Calculated properties

hexagonal LiSrPO4 [P61] by a learned potential, quasi-harmonic to first order, on a structure that the potential relaxed and DFT didn't -> thermal expansion coefficient along the c axis at room temperature from a machine-learned potential 11.5 ppm/K